DFT results

Q: What does PBEsol+DMFT give for CoMn (Pm-3m)?
A: The largest paramagnetic-state d-shell local moment at long times is 3.236 Bohr magnetons and the maximum equal-time d-shell moment is 3.469 Bohr magnetons.

Q: What does PBEsol+DMFT give for Y2Rh2Cu (Immm)?
A: The largest paramagnetic-state d-shell local moment at long times is 0.058 Bohr magnetons, the maximum equal-time d-shell moment is 1.158 Bohr magnetons and the quasiparticle mass renormalization is 1.040.

Task: estimate the PBEsol+DMFT result for ZrTiTe4 (P2/m) (+5.4% shear strain between [010] and [100]).
Answer: largest paramagnetic-state d-shell local moment at long times 0.100 Bohr magnetons, maximum equal-time d-shell moment 1.534 Bohr magnetons and quasiparticle mass renormalization 1.096

Task: estimate the PBEsol+DMFT result for TiWS2Te2 (P-6m2).
Answer: largest paramagnetic-state d-shell local moment at long times 0.168 Bohr magnetons, maximum equal-time d-shell moment 1.449 Bohr magnetons and quasiparticle mass renormalization 1.098

Task: estimate the PBEsol+DMFT result for Mg2RuIn (Imm2).
Answer: largest paramagnetic-state d-shell local moment at long times 0.120 Bohr magnetons, maximum equal-time d-shell moment 1.375 Bohr magnetons and quasiparticle mass renormalization 1.199

Task: estimate the PBEsol+DMFT result for CaRu2As2 (I4/mmm).
Answer: largest paramagnetic-state d-shell local moment at long times 0.048 Bohr magnetons, maximum equal-time d-shell moment 1.439 Bohr magnetons and quasiparticle mass renormalization 1.100

Q: What does PBEsol+DMFT give for ZrRuRhGa (F-43m) ([110]–[001] shear strain: +3.38%)?
A: The largest paramagnetic-state d-shell local moment at long times is 0.045 Bohr magnetons, the maximum equal-time d-shell moment is 1.442 Bohr magnetons and the quasiparticle mass renormalization is 1.108.

Task: estimate the PBEsol+DMFT result for BaCoIrO6 (P312).
Answer: largest paramagnetic-state d-shell local moment at long times 0.021 Bohr magnetons and maximum equal-time d-shell moment 1.284 Bohr magnetons

Task: estimate the PBEsol+DMFT result for W2TiSi2C5 (P3m1).
Answer: largest paramagnetic-state d-shell local moment at long times 0.086 Bohr magnetons, maximum equal-time d-shell moment 1.471 Bohr magnetons and quasiparticle mass renormalization 1.025

Task: estimate the PBEsol+DMFT result for Ti2N (R-3m) (on the lattice of Mo2N).
Answer: largest paramagnetic-state d-shell local moment at long times 0.153 Bohr magnetons, maximum equal-time d-shell moment 1.554 Bohr magnetons and quasiparticle mass renormalization 1.212

Q: What does PBEsol+DMFT give for Nb2MoRu9 (P-3m1)?
A: The largest paramagnetic-state d-shell local moment at long times is 0.153 Bohr magnetons, the maximum equal-time d-shell moment is 1.772 Bohr magnetons and the quasiparticle mass renormalization is 1.208.

Q: What does PBEsol+DMFT give for Sr2PdPtAg2Ge4 (C222)?
A: The largest paramagnetic-state d-shell local moment at long times is 0.008 Bohr magnetons, the maximum equal-time d-shell moment is 0.654 Bohr magnetons and the quasiparticle mass renormalization is 1.002.

Task: estimate the PBEsol+DMFT result for Ru2Ir (P-6m2).
Answer: largest paramagnetic-state d-shell local moment at long times 0.094 Bohr magnetons and maximum equal-time d-shell moment 1.589 Bohr magnetons

Task: estimate the PBEsol+DMFT result for VRuPtAu (Pmmm) (+3% (100) biaxial strain, out-of-plane dimension fixed).
Answer: largest paramagnetic-state d-shell local moment at long times 0.824 Bohr magnetons, maximum equal-time d-shell moment 2.052 Bohr magnetons and quasiparticle mass renormalization 1.591

Q: What does PBEsol+DMFT give for γ′-Ni3Al (Pm-3m)?
A: The largest paramagnetic-state d-shell local moment at long times is 0.149 Bohr magnetons, the maximum equal-time d-shell moment is 0.999 Bohr magnetons and the quasiparticle mass renormalization is 1.659.

Task: estimate the PBEsol+DMFT result for L10 IrMn (uniaxial strain ε = +2.25% along [001]).
Answer: largest paramagnetic-state d-shell local moment at long times 3.045 Bohr magnetons and maximum equal-time d-shell moment 3.352 Bohr magnetons

Q: What does PBEsol+DMFT give for V3Ta2NbC6 (P4mm)?
A: The largest paramagnetic-state d-shell local moment at long times is 0.213 Bohr magnetons, the maximum equal-time d-shell moment is 1.777 Bohr magnetons and the quasiparticle mass renormalization is 1.203.

Q: What does PBEsol+DMFT give for Y2Mn4SnSi3 (Amm2)?
A: The largest paramagnetic-state d-shell local moment at long times is 2.340 Bohr magnetons and the maximum equal-time d-shell moment is 2.864 Bohr magnetons.

Q: What does PBEsol+DMFT give for TlVTe3 (C222_1)?
A: The largest paramagnetic-state d-shell local moment at long times is 0.313 Bohr magnetons and the maximum equal-time d-shell moment is 1.974 Bohr magnetons.

Q: What does PBEsol+DMFT give for MoSiGe (P3_212) (+1.5% biaxial strain parallel to (0001))?
A: The largest paramagnetic-state d-shell local moment at long times is 0.037 Bohr magnetons and the maximum equal-time d-shell moment is 1.702 Bohr magnetons.

Task: estimate the PBEsol+DMFT result for Fe3Pb (P6_3/mmc).
Answer: largest paramagnetic-state d-shell local moment at long times 2.108 Bohr magnetons and maximum equal-time d-shell moment 2.502 Bohr magnetons

Q: What does PBEsol+DMFT give for Mn2PtGe (P4/mmm) (uniaxial strain ε = -1.2% along [100])?
A: The largest paramagnetic-state d-shell local moment at long times is 3.486 Bohr magnetons and the maximum equal-time d-shell moment is 3.656 Bohr magnetons.

Task: estimate the PBEsol+DMFT result for HfV3CN3 (Amm2) (on the lattice of HfNb3CN3).
Answer: largest paramagnetic-state d-shell local moment at long times 0.591 Bohr magnetons, maximum equal-time d-shell moment 1.866 Bohr magnetons and quasiparticle mass renormalization 1.627

Task: estimate the PBEsol+DMFT result for Ca2MgCo2 (Immm).
Answer: largest paramagnetic-state d-shell local moment at long times 0.655 Bohr magnetons, maximum equal-time d-shell moment 1.413 Bohr magnetons and quasiparticle mass renormalization 2.150